| Crystal | Symmetry | Case | Method | Volume [Å³ per atom] |
|---|---|---|---|---|
| NbCoGa2 | P4/mmm | -2% uniaxial strain along [100] | MACE-MPA-0 (machine-learned potential) | 14 |
| Ta₂AgAl₅ | No. 123 | - | GGA-PBEsol | 16 |